DFT results

Y2MoO7 [P2/c, monoclinic] was studied in r²SCAN+rVV10, where its theoretical band-gap energy equals 2.19 eV.
TiBa4As4 [P-43n, cubic] was studied in r²SCAN, where its theoretical band-gap energy equals 1.32 eV.
MoHgSe2 [P-6m2, hexagonal] was studied in HSE06, where its theoretical band-gap energy equals 0.39 eV.
NbF4 (niobium tetrafluoride) [I4/mmm, tetragonal] was studied in r²SCAN+rVV10, where its theoretical band-gap energy equals 0.94 eV.
AgTh2NaSb2O2 [P-4m2, tetragonal] was studied in r²SCAN, where its theoretical band-gap energy equals 0.43 eV.
Within r²SCAN, Ti4Ru3Cu3 [P21/m] is found to have a theoretical band-gap energy of 0.00 eV.
Within r²SCAN+U, NiBaO2 [Cmcm, orthorhombic] is found to have a theoretical band-gap energy of 1.71 eV.
Within r²SCAN, Mn3MoN4 [Amm2] is found to have a theoretical band-gap energy of 0.00 eV.
antifluorite beryllium carbide was studied in HSE06, where its theoretical band-gap energy equals 1.91 eV.
Within HSE06, MgBe4C2HF [P6_3mc, hexagonal] is found to have a theoretical band-gap energy of 0.49 eV.
Within r²SCAN, SnInNb2 [Pmm2, orthorhombic] is found to have a theoretical band-gap energy of 0.00 eV.
Within r²SCAN+rVV10, Cu5YO4 [C2/c, monoclinic] is found to have a theoretical band-gap energy of 1.38 eV.